Simulation summary

We ran DFT (LDA) on MgCdHgTe3 [#8] and found that its formation energy is -0.42 eV per atom.
When Ca2SnGeSe4 [#10] ((001) plane strained biaxially by -0.75%) is calculated with DFT-r2SCAN, the lowest optical phonon at the zone centre (negative if imaginary) is -49.10 cm⁻¹.
We ran DFT-PBEsol on RbInI2 [#15] and found that its volume is 44.0 Å³ per atom.
We ran TPSS on MnAu2 [#139] and found that its density of states within about 0.2 eV of the Fermi level is 0.326 states/eV per atom, its mean Fermi velocity is 8.068 10⁵ m/s, its spin polarisation near the Fermi level is -6.45 % and its largest spin moment on one atom is 3.937 μB. In the lab, MnAu2 (I4/mmm) shows an ordered moment of 3 μB (CaC2 type, for Mn).